Simulation summary

Ta2CN in P3m1, (11-20) surface, 4.8 Å film by r²SCAN → electronic DOS in a window of about ±0.2 eV centered on the Fermi energy 0.362 states/eV per atom
orthorhombic CaIn4MgNi2(010) slab in Amm2, orthorhombic, 4.2 Å thick film by r2SCAN+rVV10 → electronic DOS in a window of about ±0.2 eV centered on the Fermi energy 0.523 states/eV per atom
monoclinic Ca2GeNi2(010) slab in C2/c, monoclinic, 11.0 Å thick film by PBEsol → electronic DOS in a window of about ±0.2 eV centered on the Fermi energy 0.597 states/eV per atom
tetragonal ordered Ta0.5Nb2.5W(100) slab in I4/mmm, tetragonal, 11.4 Å thick film by WC → electronic DOS in a window of about ±0.2 eV centered on the Fermi energy 1.046 states/eV per atom
tetragonal Cu4Pt(110) slab in I4/mmm, tetragonal, 7.7 Å thick film by r2SCAN+SOC → electronic DOS in a window of about ±0.2 eV centered on the Fermi energy 0.378 states/eV per atom
tetragonal Ca4MgSr(101) slab in P4/mmm, tetragonal, 11.6 Å thick film by HSE06 → electronic DOS in a window of about ±0.2 eV centered on the Fermi energy 0.947 states/eV per atom
hexagonal LaMgPd(10-10) slab in P-62m, hexagonal, 13.2 Å thick film by r²SCAN → electronic DOS in a window of about ±0.2 eV centered on the Fermi energy 0.808 states/eV per atom
tetragonal NbPd2 in I4/mmm, tetragonal by LDA (VWN) → electronic DOS in a window of about ±0.2 eV centered on the Fermi energy 0.733 states/eV per atom, avg. Fermi velocity vF 3.193 10⁵ m/s
Ti in P6/mmm, (10-11) surface, 11.4 Å film by LDA → electronic DOS in a window of about ±0.2 eV centered on the Fermi energy 1.493 states/eV per atom
orthorhombic copper germanium sulfide (Cu2GeS3) in Imm2, orthorhombic by r2SCAN+SOC → electronic DOS in a window of about ±0.2 eV centered on the Fermi energy 0.062 states/eV per atom
tetragonal Ba3Mg2 in P4/mmm, tetragonal by r²SCAN → electronic DOS in a window of about ±0.2 eV centered on the Fermi energy 0.987 states/eV per atom
YPd2Sn2 in P4/nmm, (100) surface, 4.4 Å film by r2SCAN+SOC → electronic DOS in a window of about ±0.2 eV centered on the Fermi energy 0.538 states/eV per atom